When an ordered monolayer of the phosphonic acid C10H6F17O3P (R-PO(OH)2 → RPO3H* + H*, R = 1H,1H,2H,2H-perfluorodecyl, H* on a surface anion) on bare tetragonal SrTiO3(001), SrO-ended (1.65 molecules per nm², 1 per cell) is calculated with optB88-vdW on rev-vdW-DF2 geometries (remark: this kind of calculation missed its lab check; such changes were mostly too negative; protons moved, so the layer isn't quite the equation's product), the surface-dipole contribution to the work function change on coating (vacuum-level step, no band bending) is 2.18 eV.
When an ordered monolayer of the phosphonic acid C7H9O3P (R-PO(OH)2 → RPO3H* + ½ H2, R = benzyl) on adsorbate-free Pt(111) surface (4.28 molecules per square nanometre, with 2 in the computational cell) is calculated with r2SCAN+rVV10 on rev-vdW-DF2 geometries (remark: this kind of calculation missed its lab check; such changes were mostly too negative), the work function change upon coating is -1.78 eV.
When an ordered monolayer of the amine C6H7N (R-NH2 → RNH2*, R = phenyl) on adsorbate-free Cu(110) surface (3.72 molecules per square nanometre, with 1 in the computational cell) is calculated with BEEF-vdW on rev-vdW-DF2 geometries (remark: this kind of calculation missed its lab check; such changes were mostly too negative; a thicker slab binds a little more weakly), the work function change upon coating is -1.52 eV.
We ran r2SCAN+rVV10 on rev-vdW-DF2 geometries on an ordered monolayer of the carboxylic acid C12H22O2 (R-COOH → RCOO* + H*, R = undec-10-enyl, H* on a surface anion) on bare rutile TiO2(110) (2.61 molecules per nm², 1 per cell) (remark: this kind of calculation missed its lab check; sensitive to the slab's thickness; such changes were mostly too negative) and found that its surface-dipole contribution to the work function change on coating (vacuum-level step, no band bending) is -1.45 eV.
When an ordered monolayer of the phosphonic acid C10H6F17O3P (R-PO(OH)2 → RPO3* + H2, R = 1H,1H,2H,2H-perfluorodecyl) on adsorbate-free Au(111) surface (3.43 molecules per square nanometre, with 1 in the computational cell) is calculated with r2SCAN+rVV10 on rev-vdW-DF2 geometries (remark: this kind of calculation missed its lab check; such changes were mostly too negative; without the herringbone reconstruction), the work function change upon coating is 2.13 eV.
When an ordered monolayer of the carboxylic acid C5H10O2 (R-COOH → RCOO* + ½ H2, R = butyl) on bare Al(111) (3.63 molecules per nm², 1 per cell) is calculated with rev-vdW-DF2 (remark: this kind of calculation missed its lab check; such changes were mostly too negative; a thicker slab binds a little more weakly), the work function change upon coating is -1.25 eV.
We ran optB88-vdW on rev-vdW-DF2 geometries on an ordered monolayer of the carboxylic acid C13H10O2 (R-COOH → RCOO* + ½ H2, R = biphenyl-4-yl) on clean RuAl(110) surface (3.19 molecules per square nanometre, with 2 in the computational cell) (remark: this kind of calculation missed its lab check; r2SCAN+rVV10's magnetism here may be an artefact; such changes were mostly too negative; noisy by about 0.05 eV) and found that its work function change upon coating is -0.95 eV.
We ran optB88-vdW on rev-vdW-DF2 geometries on an ordered monolayer of the thiol C4H10S (R-SH → RS* + ½ H2, R = butyl) on adsorbate-free Re(0001) surface (5.08 molecules per square nanometre, with 1 in the computational cell) (remark: this kind of calculation missed its lab check; such changes were mostly too negative; noisy by about 0.05 eV) and found that its work function change upon coating is -1.53 eV.
We ran r2SCAN+rVV10 on rev-vdW-DF2 geometries on an ordered monolayer of the thiol C12H23F3S (R-SH → RS* + H*, R = 12,12,12-trifluorododecyl, H* on a surface anion) on bare wurtzite ZnO(101̄0) (2.39 molecules per square nanometre, with 2 in the computational cell) (remark: this kind of calculation missed its lab check; such changes were mostly too negative) and found that its surface-dipole contribution to the work function change on coating (vacuum-level step, no band bending) is -0.69 eV.
We ran r2SCAN+rVV10 on rev-vdW-DF2 geometries on an ordered monolayer of the carboxylic acid C19H38O2 (R-COOH → RCOO* + ½ H2, R = octadecyl) on bare θ-TaN(0001), ending in Ta (5.38 molecules per square nanometre, with 2 in the computational cell) (remark: this kind of calculation missed its lab check; such changes were mostly too negative; a carboxylate has bent over, and binds through its carbon too) and found that its work function change upon coating is -1.84 eV.
When an ordered monolayer of the alkene C14H28 (C-H* + R-CH=CH2 → C-CH2CH2R*, R = dodecyl) on fully H-terminated diamond (111), i.e. one H atop each top-layer C (5.21 molecules per square nanometre, with 2 in the computational cell) is calculated with rev-vdW-DF2 (remark: this kind of calculation missed its lab check; such changes were mostly too negative), the surface-dipole contribution to the work function change on coating (vacuum-level step, no band bending) is -0.46 eV.
When an ordered monolayer of the sulfonic acid C8H18O3S (R-SO3H → RSO3* + H*, R = octyl, H* on a surface anion) on bare GaN(10-10) (2.43 molecules per nm², 2 per cell) is calculated with optB88-vdW on rev-vdW-DF2 geometries (remark: this kind of calculation missed its lab check; such changes were mostly too negative), the surface-dipole contribution to the work function change on coating (vacuum-level step, no band bending) is -0.10 eV.
When an ordered monolayer of the thiol C11H22S (R-SH → RS* + ½ H2, R = undec-10-enyl) on clean NiAl(110) surface (4.33 molecules per square nanometre, with 1 in the computational cell) is calculated with r2SCAN+rVV10 on rev-vdW-DF2 geometries (remark: this kind of calculation missed its lab check; such changes were mostly too negative), the work function change upon coating is -1.07 eV.
We ran BEEF-vdW on rev-vdW-DF2 geometries on an ordered monolayer of the alcohol C10H5F17O (R-OH → RO* + H*, R = 1H,1H,2H,2H-perfluorodecyl, H* on a surface anion) on clean rutile GeO₂(110) slab (2.24 molecules per square nanometre, with 2 in the computational cell) (remark: this kind of calculation missed its lab check; sensitive to the slab's thickness; such changes were mostly too negative) and found that its surface-dipole contribution to the work function change on coating (vacuum-level step, no band bending) is -0.62 eV.
When an ordered monolayer of the carboxylic acid C12H25NO2 (R-COOH → RCOO* + ½ H2, R = 11-aminoundecyl) on adsorbate-free Mo(110) surface (4.09 molecules per square nanometre, with 2 in the computational cell) is calculated with BEEF-vdW on rev-vdW-DF2 geometries (remark: this kind of calculation missed its lab check; such changes were mostly too negative; a carboxylate has bent over, and binds through its carbon too), the work function change upon coating is -1.59 eV.
We ran r2SCAN+rVV10 on rev-vdW-DF2 geometries on an ordered monolayer of the thiol C12H23F3S (R-SH → RS* + H*, R = 12,12,12-trifluorododecyl, H* on a surface anion) on (1̄11) face of bare monoclinic ZrO₂ (4.51 molecules per square nanometre, with 2 in the computational cell) (remark: this kind of calculation missed its lab check; such changes were mostly too negative; protons moved, so the layer isn't quite the equation's product) and found that its surface-dipole contribution to the work function change on coating (vacuum-level step, no band bending) is 0.92 eV.
We ran BEEF-vdW on rev-vdW-DF2 geometries on an ordered monolayer of the sulfonic acid C18H38O3S (R-SO3H → RSO3* + H*, R = octadecyl, H* on a surface anion) on clean MgO(100) surface (4.55 molecules per square nanometre, with 2 in the computational cell) (remark: this kind of calculation missed its lab check; such changes were mostly too negative) and found that its surface-dipole contribution to the work function change on coating (vacuum-level step, no band bending) is 1.42 eV.
When an ordered monolayer of the carboxylic acid C9H18O2 (R-COOH → RCOO* + ½ H2, R = octyl) on bare WC(0001), ending in W (4.55 molecules per square nanometre, with 1 in the computational cell) is calculated with rev-vdW-DF2 (remark: this kind of calculation missed its lab check; such changes were mostly too negative; a carboxylate has bent over, and binds through its carbon too), the work function change upon coating is -0.61 eV.
When an ordered monolayer of the carboxylic acid C5H10O2 (R-COOH → RCOO* + ½ H2, R = butyl) on bare Ti(0001) (3.85 molecules per nm², 2 per cell) is calculated with optB88-vdW on rev-vdW-DF2 geometries (remark: this kind of calculation missed its lab check; r2SCAN+rVV10's magnetism here may be an artefact; such changes were mostly too negative; noisy by about 0.05 eV; a carboxylate has bent over, and binds through its carbon too; without spin, though the layer may be magnetic), the work function change upon coating is -1.46 eV.
We ran r2SCAN+rVV10 on rev-vdW-DF2 geometries on an ordered monolayer of the silanetriol C6H8O3Si (O-H* + R-Si(OH)3 → O-Si(OH)2R* + H2O, R = phenyl) on 4H-SiC (0001) bearing a single OH on each uppermost Si atom (4.88 molecules per square nanometre, with 2 in the computational cell) (remark: this kind of calculation missed its lab check; on the hexagonally stacked one of this polytype's two terraces; such changes were mostly too negative; the silanes aren't cross-linked; the uncoated slab has two close forms, which differ in work function) and found that its surface-dipole contribution to the work function change on coating (vacuum-level step, no band bending) is -0.10 eV.
We ran optB88-vdW on rev-vdW-DF2 geometries on an ordered monolayer of the alkyne C10H18 (Si-H* + R-C≡CH → Si-CH=CHR*, R = octyl) on (110) face of Si with one Si–H bond per top-layer atom (4.79 molecules per square nanometre, with 2 in the computational cell) (remark: this kind of calculation missed its lab check; such changes were mostly too negative) and found that its surface-dipole contribution to the work function change on coating (vacuum-level step, no band bending) is -1.08 eV.
When an ordered monolayer of the thiol C6HF5S (R-SH → RS* + H*, R = pentafluorophenyl, H* on a surface anion) on clean rutile SnO₂(110) slab (1.86 molecules per square nanometre, with 2 in the computational cell) is calculated with r2SCAN+rVV10 on rev-vdW-DF2 geometries (remark: this kind of calculation missed its lab check; sensitive to the slab's thickness; such changes were mostly too negative), the surface-dipole contribution to the work function change on coating (vacuum-level step, no band bending) is -0.51 eV.
When an ordered monolayer of the carboxylic acid C7H6O2 (R-COOH → RCOO* + ½ H2, R = phenyl) on uncoated W₂N(001) in the tetragonal β-Mo₂N structure type (3.64 molecules per square nanometre, with 2 in the computational cell) is calculated with r2SCAN+rVV10 on rev-vdW-DF2 geometries (remark: this kind of calculation missed its lab check; such changes were mostly too negative; a carboxylate has bent over, and binds through its carbon too; a ring has leant over, and binds through its carbons), the work function change upon coating is -1.04 eV.
We ran rev-vdW-DF2 on an ordered monolayer of the thiol C12H26S (R-SH → RS* + H*, R = dodecyl, H* on a surface anion) on uncovered β-Ga₂O₃ (010) surface (2.91 molecules per square nanometre, with 2 in the computational cell) (remark: this kind of calculation missed its lab check; such changes were mostly too negative) and found that its surface-dipole contribution to the work function change on coating (vacuum-level step, no band bending) is -1.26 eV.